Calculated properties

Co7Fe [Fmmm, orthorhombic] was studied in PET-OMat-S (machine-learned potential) (remark: without LO-TO splitting), where its top zone-centre optical mode equals 266 1/cm.
SbSe2 [C2/m, monoclinic] (+1% biaxial strain in the (001) plane) was studied in rev-vdW-DF2, where its computed direct band gap equals 0.622 eV.
Within vdW-DF-cx, Al2Cu3La [P6/mmm, hexagonal] (remark: doubtful) is found to have a near-Fermi-level density of states (DOS, window half-width ≈ 0.2 eV) of 0.430 states/eV per atom.
ordered In0.5Al0.5P0.5Sb0.5 [P3m1, trigonal] was studied in DFT (PBEsol), where its volume per atom equals 26.9 Å³ per atom.
Within r2SCAN meta-GGA, Sr7In3O2 [Cmmm] (+1% uniaxial strain along [100]) is found to have a volume per atom of 28.8 Å³ per atom.
hexagonal CdS (-0.5% uniaxial strain along [1-100]) was studied in DD-r²SCANH, where its computed direct band gap equals 2.533 eV. In experiments on unstrained CdS (greenockite, P63mc), the band gap is 2.4 eV.
Within mBEEF, NiO2Y [P4/mmm, tetragonal] (on the lattice of LaNiO2) is found to have a near-Fermi-level density of states (DOS, window half-width ≈ 0.2 eV) of 0.121 states/eV per atom and a degree of spin polarisation around E_F of 49.26 %.
Within r2SCAN meta-GGA, BiInO3 [Pcca, orthorhombic] is found to have a ΔE_f of -1.53 eV/atom.
Au2CoPdSn4 [C2/m, monoclinic] (-0.8% biaxial strain in the (100) plane) was studied in r2SCAN meta-GGA, where its a equals 13.00 Å, its length of lattice vector b equals 4.126 Å, its lattice parameter c equals 7.179 Å, its volumetric mass density equals 10.66 g/cm³, its mean nearest-neighbour (NN) spacing equals 2.644 Å and its d_min(Au–first shell) equals 2.692 Å.
Within DFT-LDA, TlPb2F5 [I4/mmm] is found to have a bulk elastic modulus of 44 GPa.
Within DFT (PBEsol), CdNa2Se4Si [I-42m, tetragonal] is found to have a hole effective mass (harmonic mean over directions) of 1.035 m₀, an elastic stiffness coefficient c11 of 41.02 GPa, an elastic stiffness coefficient c12 of 34.14 GPa, an elastic stiffness coefficient c13 of 24.81 GPa and an elastic stiffness coefficient c33 of 54.67 GPa.
Within SG4, Pd3Y2Zn [P4/mmm, tetragonal] (-2% biaxial strain in the (001) plane) (remark: doubtful: the k-mesh, or the interpolation on it, may be too coarse) is found to have a near-Fermi-level density of states (DOS, window half-width ≈ 0.2 eV) of 0.539 states/eV per atom, an energy relative to the unstrained structure of 4.645 meV atom⁻¹ and a half-trace of the in-plane stress tensor (compression negative) of -1.224 GPa.
Within DFT (PBEsol), Co4GaMn3 [I4/mmm, tetragonal] is found to have a ΔE_f of -0.10 eV/atom.
AsSc4Se3 [Cmmm, orthorhombic] was studied in DFT (PBEsol), where its ΔE_f equals -1.65 eV/atom.
Within MACE-MPA-0 (machine-learned potential), CaFeOS [Cmc21, orthorhombic] is found to have a bulk elastic modulus of 52 GPa.
Within DD-RSH-CAM, AlPGeS [P3m1] (on the lattice of AlPSiS) is found to have a computed band gap E_g of 1.81 eV.
Within HSE06 hybrid DFT, NbPSe2Sr [P4/mmm, tetragonal] (remark: doubtful: it includes the strain energy of another functional's geometry) is found to have a ΔE_f of -0.93 eV/atom.
Within optPBE-vdW, FeH6Yb2 [Fm-3m, cubic] (remark: doubtful: it includes the strain energy of another functional's geometry) is found to have a ΔE_f of -0.63 eV/atom.
Within MACE-MPA-0+D3(BJ) (machine-learned potential), ordered PbHgS0.5Te1.5 [P3m1, trigonal] (remark: without LO-TO splitting) is found to have a top zone-centre optical mode of 179 1/cm.
BiPSiZn [Cc, monoclinic] was studied in TASK, where its average electron effective mass equals 0.37 m₀.
LaMoN3 [P21/m, monoclinic] (-2% biaxial strain in the (001) plane) was studied in HSE06 hybrid DFT, where its a equals 5.670 Å, its length of lattice vector b equals 3.798 Å, its lattice parameter c equals 8.004 Å, its volumetric mass density equals 5.592 g/cm³, its mean nearest-neighbour (NN) spacing equals 1.967 Å and its d_min(La–first shell) equals 2.467 Å.
Ga2Se7Si2 [C2/m, monoclinic] was studied in PBEsol+D3(BJ) (remark: doubtful: it includes the strain energy of another functional's geometry), where its ΔE_f equals -0.16 eV/atom.
Nb2Al [I4/mmm] was studied in PET-OMAD-S (machine-learned potential), where its elastic stiffness coefficient c44 equals 51.08 GPa, its Poisson's ratio (Voigt–Reuss–Hill average) equals 0.350, its longitudinal wave speed c_L in a polycrystal equals 5.347 km s⁻¹, its aggregate shear-wave velocity V_S equals 2.569 km s⁻¹ and its Debye temperature (elastic) equals 333.4 K.
Within DFT (PBEsol), Cl6GeIn2 [P-3m1, trigonal] is found to have a computed direct band gap of 1.834 eV.